DFT results

Compound & Symmetry & Case & Method & Surface energy [J/m2] \\
\hline
Y$_{2}$Ni$_{9}$Ga (131) surface & Cmmm & - & r2SCAN meta-GGA & 2.07 \\
Er$_{2}$CuGe$_{4}$O$_{12}$ (010) surface & P-1 & - & r2SCAN meta-GGA & 0.84 \\
BeZnSn$_{2}$As$_{4}$ (100) surface & I-4 & - & r2SCAN+rVV10 & 0.96 \\
ordered Ta$_{0.1875}$Nb$_{0.8125}$ (010) surface & Amm2 & - & r2SCAN meta-GGA & 2.29 \\
Lu$_{2}$CoGa$_{4}$Ge$_{2}$ (114) surface & I4/mmm & non-spin-polarized & r2SCAN meta-GGA & 1.18 \\
Ag$_{7}$CdCr$_{8}$Hf$_{8}$S$_{32}$ (101) surface & Fmm2 & - & r2SCAN meta-GGA & 0.63 \\
RaPbCl$_{2}$F$_{2}$ (110) surface & P4mm & - & r2SCAN meta-GGA & 0.35 \\
Cs$_{2}$Ge$_{2}$S$_{5}$ (100) surface & C2/c & - & r2SCAN+rVV10 & 0.20 \\
defect chalcopyrite zinc aluminum selenide (100) surface & - & - & r2SCAN meta-GGA & 0.56 \\
Zr$_{3}$PtC (130) surface & Cmcm & - & r2SCAN+rVV10 & 2.04 \\
SrMg$_{2}$Cl$_{6}$ (2-1-12) surface & P-31m & - & r2SCAN+rVV10 & 0.40 \\
Sr$_{3}$Ru$_{4}$Ge$_{4}$ (211) surface & I-43m & - & r2SCAN meta-GGA & 1.28 \\
MgGa(HPO4)(PO4)·2H2O & P21 & (11-1) surface & r2SCAN+rVV10 & 0.78 \\
PtSi$_{15}$C$_{16}$ (021) surface & Cm & - & r2SCAN meta-GGA & 2.44 \\
ytterbium tetraboride (111) surface & P4/mbm & - & r2SCAN+rVV10 & 2.33 \\
In4TiO8 & C2/m & (110) surface & r2SCAN meta-GGA & 1.02 \\
Sb4(AsO4)(PO4)3 & Cm & (001) surface & r2SCAN+rVV10 & 0.28 \\
AgHg2InTe4 & I-42m & (001) surface & r2SCAN meta-GGA & 0.13 \\
TiW2O8 & C2/c & (110) surface & r2SCAN meta-GGA & 0.31 \\
Hf$_{3}$HgN (001) surface & Cmcm & - & r2SCAN meta-GGA & 1.97 \\
Hf$_{2}$Ag (201) surface & I4/mcm & - & r2SCAN+rVV10 & 1.86 \\
K$_{2}$Pb$_{2}$Te$_{3}$ (100) surface & Pnma & - & r2SCAN+rVV10 & 0.36 \\
Th$_{2}$Ge (101) surface & I4/mcm & - & r2SCAN+rVV10 & 1.57 \\
Hg$_{2}$ZnSe$_{3}$ (101) surface & Cc & - & r2SCAN+rVV10 & 0.38 \\